| Crystal | Case | Theory | Distance between the Cu and N atoms whose bond is broken in the reaction [Å] | Cu–N Mayer BO (bond cleaved in the reaction) | Distance between the Al and N atoms whose bond is broken in the reaction [Å] | Al–N Mayer BO (bond cleaved in the reaction) | Cu-N internuclear distance for the bond formed in going from reactants to products [Å] | Cu-N Mayer bond order (bond formed by the reaction) |
|---|---|---|---|---|---|---|---|---|
| reactant complex of the gas-phase ligand exchange Cu(iPr-amd) + Al(N(CH3)2)3 → Cu(N(CH3)2) + Al(N(CH3)2)2(iPr-amd) | singlet; iPr-amd: N,N'-diisopropylacetamidinate | ωB97X-D3(BJ) | 1.93 | 1.00 | 1.86 | 0.79 | 1.96 | 0.49 |